Simulation summary

We ran r2SCAN+rVV10 on Rh7Ni2 (P-31m, No. 162) and found that its formation energy from the elements is 0.05 eV atom⁻¹.
We ran DD-r2SCANH on BaAg2TiF8 (P2/m) and found that its calculated maximum gap around the Fermi energy is 5.955 eV and its calculated electronic gap between occupied and empty levels is 5.955 eV.
When the IrZnIn2 (11-20) surface (P63/mmc, No. 194) (11.1 Å film) is calculated with r2SCAN+SOC, the near-Fermi-level density of states (DOS, window half-width ≈ 0.2 eV) is 0.351 states/eV per atom.
We ran PBEsol+DMFT on the (110) surface of MnPdAl2 (P4/mmm) (4.0 Å film) and found that its largest persistent d-electron local moment in the paramagnet is 3.174 μ_B and its largest unscreened (instantaneous) d-shell local moment is 3.389 μ_B.
We ran PBEsol on NaPb4B3N6 (Im-3m, No. 229) and found that its near-Fermi-level density of states (DOS, window half-width ≈ 0.4 eV) is 0.123 states/eV per atom, its Hill shear modulus is 35.22 GPa, its Hill Young's modulus EH is 92.53 GPa, its C11 is 135.3 GPa, its C12 is 56.42 GPa and its C44 is 32.65 GPa.
When Mg_Hf in 1T-HfTe2 (11.1% Mg) is calculated with r2SCAN+rVV10, the near-Fermi-level density of states (DOS, window half-width ≈ 0.4 eV) is 0.278 states/eV per atom.
When HfNi8 (I4/mmm) is calculated with HSE06, the near-Fermi-level density of states (DOS, window half-width ≈ 0.2 eV) is 0.300 states/eV per atom, the spin polarisation near the Fermi level is -38.16 % and the largest atomic spin magnetic moment is 0.681 μ_B.
We ran PBEsol on a neutral Se-on-Pb antisite in Li2PbGeSe4 (I-42m) (32-atom cell) and found that its average nearest-neighbor outward relaxation at the defect site is -0.001 Å and its max. displacement of host atoms is 0.275 Å.
We ran vdW-DF2 on LaP2 (Cc, No. 9) (remark: doubtful: it includes the strain energy of another functional's geometry) and found that its formation energy from the elements is -1.07 eV atom⁻¹.
When the MgLaRu (10-10) surface (P-62m, No. 189) (18.8 Å film) is calculated with r2SCAN, the nearest-neighbor distance averaged over all atoms is 2.662 Å, the slab thickness between the outermost nuclei is 18.19 Å and the shortest interatomic contact is 2.284 Å.
We ran r2SCAN on Y3Si (Pnma) and found that its formation energy from the elements is -0.49 eV atom⁻¹.
We ran r2SCAN on the B19 MoRh (001) surface (4.8 Å film) and found that its E_vac − EF is 5.09 eV.